When gaseous CoCp(PF3)⁻ (doublet, anion of: (cyclopentadienyl)(trifluorophosphine)cobalt) is calculated with ωB97X-D3(BJ), the Co Hirshfeld charge is -0.12 e, the sum of Hirshfeld atomic charges over the C5H5 ligand is -0.44 e, the Hirshfeld charge on the PF3 ligand is -0.44 e, the unpaired spin population on cobalt from Hirshfeld analysis is 1.18, the Hirshfeld spin population on the Cp ligand is 0.03 and the Hirshfeld spin population on the phosphorus trifluoride ligand is -0.21.

When gaseous Co(CO)2(NO)(py) (name: dicarbonyl(nitrosyl)(pyridine)cobalt) is calculated with ωB97X-D3(BJ), the Co Hirshfeld charge is 0.02 e, the Hirshfeld charge per carbonyl ligand is -0.02 e, the summed Hirshfeld atomic charges of the NO ligand is -0.22 e and the summed Hirshfeld atomic charges of the pyridine ligand is 0.24 e.